{"formula": "VFe2Be", "sg": "Fm-3m", "xc": "r2SCAN meta-GGA", "highest magnetic moment on any atom [μB]": 0.87, "magnetization [T]": 0.28, "abs((N_↑ − N_↓)/(N_↑ + N_↓)) at E_F [%]": 94}